First-principles data

crystal & space group & method & result \\
\hline
rhombohedral NbPdS2 & R-3m & DFT (PBEsol) & electrical resistivity at 300 K 43.8 μΩ-cm \\
tetragonal Ta2RhAu & P4/mmm & HSE06 hybrid DFT & theoretical energy band gap 0.00 eV \\
Hg2Zn2SSe3 & R3m & MACE-MPA-0 (machine-learned potential) & ΔEf -0.43 eV atom⁻¹ \\
CoCuAl & P4/nmm & DFT (PBEsol) & volume 11.7 Å^3/atom \\